Computed values

Formula	Space group	Case	Theory	Result
hexagonal Al6Ba5	P-6m2	strontium at the barium position (Sr_Ba) (16-fold site), 1 of 15 replaced	TASK	near-Fermi-level density of states (DOS, window half-width ≈ 0.4 eV) 0.587 states/eV per atom
trigonal Sn2Nb2S7Se	P3m1	neutral sulfur monovacancy (V_S) (site 6 of 7), cell size N_atoms = 36	HSE06+D3(BJ)	near-Fermi-level density of states (DOS, window half-width ≈ 0.4 eV) 0.241 states/eV per atom
tetragonal Zn6NiMn	P4/mmm	-	DFT-LDA	near-Fermi-level density of states (DOS, window half-width ≈ 0.4 eV) 0.419 states/eV per atom; spin polarization ratio near the Fermi energy -11.00 %; maximum local spin moment 2.743 Bohr magnetons
tetragonal Ti5Se4	I4/m	cerium at the titanium position (Ce_Ti) (12-fold site), 1 of 15 replaced	HSE06 hybrid DFT	near-Fermi-level density of states (DOS, window half-width ≈ 0.4 eV) 0.494 states/eV per atom
ZrTiSn	P-62m	-	DFT (PBEsol)	near-Fermi-level density of states (DOS, window half-width ≈ 0.4 eV) 0.763 states/eV per atom
monoclinic NbMoAs3	C2/m	-	HSE06 hybrid DFT	near-Fermi-level density of states (DOS, window half-width ≈ 0.4 eV) 0.343 states/eV per atom
tetragonal SnZn4Au3Sr2	P-4m2	-	r2SCAN meta-GGA	near-Fermi-level density of states (DOS, window half-width ≈ 0.4 eV) 0.411 states/eV per atom
rhombohedral Al2Nb2Ti3C3	R-3m	neutral titanium-on-niobium antisite (Ti_Nb), cell size N_atoms = 40	r2SCAN-L	near-Fermi-level density of states (DOS, window half-width ≈ 0.4 eV) 0.372 states/eV per atom